First-principles data

At the DFT (r2SCAN) level, CuMg (P4/mmm, #123) (at the lattice parameters of MgNi) shows a density of states within about 0.2 eV of the Fermi energy of 0.264 states/eV per atom and an avg. Fermi velocity vF of 12.15 10⁵ m/s.